Simulation summary

Q: What does r2SCAN+U give for ScTaV2O6 [R3]?
A: The hydrostatic pressure coefficient of the energy gap is -15.3 meV/GPa, the calculated dE_g/d ln V is 2.74 eV, the calculated volume deformation potential of the minimum direct band gap is 2.14 eV, the d ln μ/d ln V of the magnetic moment μ is 0.39 and the inverse volume compressibility is 180 GPa.

Task: estimate the r2SCAN meta-GGA result for pyrochlore Tm2Ti2O7 (remark: 4f levels left out).
Answer: hydrostatic pressure coefficient of the energy gap 4.8 meV/GPa, calculated dE_g/d ln V -1.02 eV, calculated volume deformation potential of the minimum direct band gap -0.48 eV and inverse volume compressibility 212 GPa

Q: What does r2SCAN meta-GGA give for olivine-type Lu2ZnS4?
A: The hydrostatic pressure coefficient of the energy gap is -34.7 meV/GPa, the calculated dE_g/d ln V is 2.58 eV, the calculated volume deformation potential of the minimum direct band gap is 2.58 eV and the inverse volume compressibility is 74.2 GPa.

Task: estimate the r2SCAN+rVV10 result for Nd3AgSiSe7 [No. 173] (remark: 4f levels left out).
Answer: hydrostatic pressure coefficient of the energy gap -24.2 meV/GPa, calculated dE_g/d ln V 1.53 eV, calculated volume deformation potential of the minimum direct band gap 0.83 eV and inverse volume compressibility 63.4 GPa

Task: estimate the r2SCAN+rVV10 result for C4H10CaN2O10 [C2/c].
Answer: hydrostatic pressure coefficient of the energy gap -78.5 meV/GPa, calculated dE_g/d ln V 2.03 eV, calculated volume deformation potential of the minimum direct band gap 1.79 eV and inverse volume compressibility 25.8 GPa

Task: estimate the r2SCAN+U result for BaEr2NiO5 [No. 71] (remark: 4f levels left out; 4f moments left out).
Answer: hydrostatic pressure coefficient of the energy gap -27.7 meV/GPa, calculated dE_g/d ln V 4.19 eV, calculated volume deformation potential of the minimum direct band gap 3.15 eV, d ln μ/d ln V of the magnetic moment μ 0.05 and inverse volume compressibility 151 GPa

Task: estimate the r2SCAN meta-GGA result for Ba8Cr3N8 [No. 12].
Answer: hydrostatic pressure coefficient of the energy gap -0.6 meV/GPa, calculated dE_g/d ln V 0.03 eV, calculated volume deformation potential of the minimum direct band gap 0.69 eV, d ln μ/d ln V of the magnetic moment μ 0.96 and inverse volume compressibility 46.4 GPa

Task: estimate the r2SCAN+U result for CaInVF6 [P312].
Answer: hydrostatic pressure coefficient of the energy gap -115 meV/GPa, calculated dE_g/d ln V 3.11 eV, calculated volume deformation potential of the minimum direct band gap 3.12 eV, d ln μ/d ln V of the magnetic moment μ 0.01 and inverse volume compressibility 27.1 GPa

Task: estimate the r2SCAN+rVV10 result for C3H18ClLaNO13P3 [No. 9].
Answer: hydrostatic pressure coefficient of the energy gap 103 meV/GPa, calculated dE_g/d ln V -2.94 eV, calculated volume deformation potential of the minimum direct band gap -3.29 eV and inverse volume compressibility 28.6 GPa

Task: estimate the r2SCAN+rVV10 result for ordered GeTe0.8S0.2 [No. 44].
Answer: hydrostatic pressure coefficient of the energy gap -78.4 meV/GPa, calculated dE_g/d ln V 2.93 eV, calculated volume deformation potential of the minimum direct band gap 1.51 eV and inverse volume compressibility 37.4 GPa

Task: estimate the r2SCAN+U result for CuMoSbO6 [No. 102].
Answer: hydrostatic pressure coefficient of the energy gap 7.7 meV/GPa, calculated dE_g/d ln V -1.58 eV, d ln μ/d ln V of the magnetic moment μ 0.11 and inverse volume compressibility 207 GPa

Task: estimate the r2SCAN meta-GGA result for CaLaO(BO3) [No. 62].
Answer: hydrostatic pressure coefficient of the energy gap 29.2 meV/GPa, calculated dE_g/d ln V -2.94 eV, calculated volume deformation potential of the minimum direct band gap -2.94 eV and inverse volume compressibility 101 GPa

Task: estimate the r2SCAN+rVV10 result for LuSI [No. 59].
Answer: hydrostatic pressure coefficient of the energy gap -164 meV/GPa, calculated dE_g/d ln V 2.66 eV, calculated volume deformation potential of the minimum direct band gap 2.66 eV and inverse volume compressibility 16.2 GPa

Q: What does r2SCAN+rVV10 give for MnGe6Se8 [No. 148]?
A: The hydrostatic pressure coefficient of the energy gap is -165 meV/GPa, the calculated dE_g/d ln V is 3.75 eV, the calculated volume deformation potential of the minimum direct band gap is 3.35 eV, the d ln μ/d ln V of the magnetic moment μ is -0.09 and the inverse volume compressibility is 22.7 GPa.

Q: What does r2SCAN+rVV10 give for BaY2Se4 [No. 62]?
A: The hydrostatic pressure coefficient of the energy gap is -47.0 meV/GPa, the calculated dE_g/d ln V is 2.65 eV, the calculated volume deformation potential of the minimum direct band gap is 2.65 eV and the inverse volume compressibility is 56.3 GPa.

Q: What does r2SCAN meta-GGA give for BaZnF4 [No. 62]?
A: The hydrostatic pressure coefficient of the energy gap is 25.8 meV/GPa, the calculated dE_g/d ln V is -1.41 eV, the calculated volume deformation potential of the minimum direct band gap is -1.11 eV and the inverse volume compressibility is 54.9 GPa.

Task: estimate the r2SCAN meta-GGA result for KNbF6 [No. 132].
Answer: hydrostatic pressure coefficient of the energy gap 0.4 meV/GPa, calculated dE_g/d ln V -0.01 eV, calculated volume deformation potential of the minimum direct band gap 0.12 eV and inverse volume compressibility 21.9 GPa

Task: estimate the r2SCAN meta-GGA result for BaNd2Ti3O10 [No. 63] (remark: 4f levels left out).
Answer: hydrostatic pressure coefficient of the energy gap 1.4 meV/GPa, calculated dE_g/d ln V -0.20 eV, calculated volume deformation potential of the minimum direct band gap -0.14 eV and inverse volume compressibility 138 GPa

Q: What does r2SCAN meta-GGA give for Ba2V4Te3O18 [C2/c]?
A: The hydrostatic pressure coefficient of the energy gap is -25.0 meV/GPa, the calculated dE_g/d ln V is 0.83 eV, the calculated volume deformation potential of the minimum direct band gap is 0.70 eV and the inverse volume compressibility is 33.2 GPa.

Task: estimate the r2SCAN+rVV10 result for BaPbHgO2Br2 [Cm].
Answer: hydrostatic pressure coefficient of the energy gap 4.2 meV/GPa, calculated dE_g/d ln V -0.16 eV, calculated volume deformation potential of the minimum direct band gap 0.25 eV and inverse volume compressibility 37.6 GPa

When P (red) is measured, the bulk modulus is 10.9 GPa (298 K).
Q: What does r2SCAN+rVV10 give for P [No. 10]?
A: The hydrostatic pressure coefficient of the energy gap is -147 meV/GPa, the calculated dE_g/d ln V is 3.49 eV, the calculated volume deformation potential of the minimum direct band gap is 3.27 eV and the inverse volume compressibility is 23.8 GPa.

Q: What does r2SCAN meta-GGA give for MgTiF6 [R-3]?
A: The hydrostatic pressure coefficient of the energy gap is 167 meV/GPa, the calculated dE_g/d ln V is -2.18 eV, the calculated volume deformation potential of the minimum direct band gap is -2.34 eV and the inverse volume compressibility is 13.0 GPa.

Task: estimate the r2SCAN+rVV10 result for C18H12Br5Fe2N6S6 [R3].
Answer: hydrostatic pressure coefficient of the energy gap -70.6 meV/GPa, calculated dE_g/d ln V 0.97 eV, calculated volume deformation potential of the minimum direct band gap 0.94 eV, d ln μ/d ln V of the magnetic moment μ 0.00 and inverse volume compressibility 13.7 GPa

In experiments on PbTe (Fm-3m), the pressure slope of the gap is -70 meV/GPa and the bulk modulus is 41.1 GPa (single crystal, 303.2 K, from single-crystal elastic constants).
Q: What does r2SCAN+rVV10 give for rock-salt PbTe [No. 225]?
A: The hydrostatic pressure coefficient of the energy gap is -48.5 meV/GPa, the calculated dE_g/d ln V is 2.17 eV, the calculated volume deformation potential of the minimum direct band gap is 2.17 eV and the inverse volume compressibility is 44.8 GPa.

Task: estimate the r2SCAN meta-GGA result for CuGaOS [No. 14].
Answer: hydrostatic pressure coefficient of the energy gap 115 meV/GPa, calculated dE_g/d ln V -7.39 eV, calculated volume deformation potential of the minimum direct band gap -7.79 eV and inverse volume compressibility 64.0 GPa

Task: estimate the r2SCAN+U result for YVO3 [C2/c].
Answer: hydrostatic pressure coefficient of the energy gap -4.8 meV/GPa, calculated dE_g/d ln V 0.86 eV, calculated volume deformation potential of the minimum direct band gap 0.86 eV, d ln μ/d ln V of the magnetic moment μ 0.27 and inverse volume compressibility 180 GPa

Task: estimate the r2SCAN meta-GGA result for Zn2SiSe4 [No. 121].
Answer: hydrostatic pressure coefficient of the energy gap 127 meV/GPa, calculated dE_g/d ln V -5.41 eV and inverse volume compressibility 42.7 GPa

Q: What does r2SCAN+rVV10 give for BaAgCrTe3 [No. 11]?
A: The hydrostatic pressure coefficient of the energy gap is 6.3 meV/GPa, the calculated dE_g/d ln V is -0.25 eV, the calculated volume deformation potential of the minimum direct band gap is -0.25 eV, the d ln μ/d ln V of the magnetic moment μ is 0.40 and the inverse volume compressibility is 40.5 GPa.

When GeS (alpha-SnS type, Pnma) is measured, the bulk modulus is 40.7 GPa.
Task: estimate the r2SCAN+rVV10 result for GeS [No. 87].
Answer: hydrostatic pressure coefficient of the energy gap -150 meV/GPa, calculated dE_g/d ln V 3.00 eV, calculated volume deformation potential of the minimum direct band gap 2.45 eV and inverse volume compressibility 20.1 GPa

Q: What does r2SCAN meta-GGA give for KNaO [No. 129]?
A: The hydrostatic pressure coefficient of the energy gap is 138 meV/GPa, the calculated dE_g/d ln V is -5.85 eV, the calculated volume deformation potential of the minimum direct band gap is -6.16 eV and the inverse volume compressibility is 42.4 GPa.

Task: estimate the r2SCAN meta-GGA result for La4C7 [No. 14].
Answer: hydrostatic pressure coefficient of the energy gap -5.2 meV/GPa, calculated dE_g/d ln V 0.51 eV, calculated volume deformation potential of the minimum direct band gap 0.11 eV and inverse volume compressibility 96.4 GPa

Task: estimate the r2SCAN+rVV10 result for Cs3AuCl2 [Immm].
Answer: hydrostatic pressure coefficient of the energy gap -73.3 meV/GPa, calculated dE_g/d ln V 1.06 eV, calculated volume deformation potential of the minimum direct band gap 1.06 eV and inverse volume compressibility 14.5 GPa